Simulation summary

Calculations on C$_{6}$H$_{16}$O$_{4}$SSn (P$\bar{1}$) with r²SCAN+rVV10 shifted to the HSE06 gap yield a real part of the refractive index at 589 nm with the electric field 30° off the b axis of 1.60, a RI at 589 nm (28° from the c axis) of 1.60 and a 589 nm refractive index along an indicatrix axis inclined at 25° to a of 1.65. Calculations on CaGeNi$_{2}$Si (I4mm) with r²SCAN yield an imaginary dielectric function ε$_{2}$ (interband only) at 0.5 eV of 55, an imaginary dielectric function ε$_{2}$ (interband only) at 0.75 eV of 33, an imaginary dielectric function ε$_{2}$ (interband only) at 1 eV of 20, an imaginary dielectric function ε$_{2}$ (interband only) at 1.25 eV of 13, an imaginary dielectric function ε$_{2}$ (interband only) at 1.5 eV of 10 and an imaginary dielectric function ε$_{2}$ (interband only) at 2 eV of 8.1.